Within ωB97M-V//ωB97X-D3(BJ), gaseous MoEt (name: ethylmolybdenum) is found to have a Mo 5s character of the excess-electron orbital in the relaxed anion of 82 %, a Mo 4d character of the excess-electron orbital in the relaxed anion of 5 %, an excess-electron MO fraction outside the free atoms' occupied AO shells (optimized anion) of 11 % and an RMS orbital radius of the additional electron in the relaxed negative ion of 3.0 Å.